Simulation summary

rhombohedral intermetallic AgAl4 (space group R-3m)
functional: r²SCAN
density of states within about 0.2 eV of the Fermi level: 0.298 states/eV per atom

SrMg2Au2Al2 (space group R-3m)
functional: rSCAN
density of states within about 0.2 eV of the Fermi level: 0.504 states/eV per atom

In3Al2BP6 (space group P3m1)
functional: HSEsol
theoretical smallest direct gap: 0.584 eV

trigonal molybdenum chromium niobium nitride Mo2CrNbN4 (space group P-3m1)
functional: r²SCAN
bulk modulus: 353 GPa

triclinic C10H8BI2N2 (space group P-1)
functional: LDA
volume: 11.9 Å³ per atom

trigonal TeP2O6F2 (space group P-3)
functional: r2SCAN+rVV10
theoretical band gap: 4.29 eV

monoclinic intermetallic Mn3CoPtNi5 (space group Pm)
functional: PET-OMat-S (machine-learned potential)
energy of formation: -0.05 eV per atom

trigonal lutetium indium chromium oxide LuInCr2O8 (space group P-3m1)
functional: SevenNet-l3i5 (machine-learned potential)
volume: 18.1 Å³ per atom

rhombohedral magnesium mercury zinc selenide Mg2Hg3Zn2Se7 (space group R3m)
functional: HSE
theoretical band gap: 0.91 eV

trigonal TaW3SSe7 (space group P3m1), -0.5% uniaxial strain along [11-20]
functional: r2SCAN+D3(BJ)
lattice constant a: 3.319 Å
lattice constant c: 25.86 Å
density: 8.892 g/cm³
mean distance to the nearest neighbour: 2.523 Å
shortest distance from Ta to its first shell of neighbours: 2.562 Å
longest distance from Ta to its first shell of neighbours: 2.567 Å

monoclinic intermetallic Pd6CuAu (space group P2/m)
functional: EAM (force field)
bulk modulus: 182 GPa

Ba5SrLa2In8 (space group I4/mmm), -1% biaxial strain in the (100) plane
functional: HSE
theoretical band gap: 0.00 eV

orthorhombic SiSe2 (space group Ibam), at 4 GPa
functional: rev-vdW-DF2
onset of strong absorption (10 per μm): 2.609 eV
reflectance at 589 nm: 29.40 %
refractive index at 589 nm: 3.365
extinction coefficient at 589 nm: 0.106
refractive index at 193 nm: 1.969
extinction coefficient at 193 nm: 2.472

tetragonal BaTiO3
functional: RPA@r2SCAN
energy of formation: -3.36 eV per atom
experiment: formation enthalpy -3.4405 eV/atom (298 K)

tetragonal intermetallic Hf4Ni3Zn (space group P4/mmm)
functional: vdW-DF-cx
volume: 15.9 Å³ per atom

trigonal sodium barium lanthanum bromide NaBaLaBr6 (space group P3), +0.5% biaxial strain in the (0001) plane
functional: M08-HX
theoretical smallest direct gap: 7.167 eV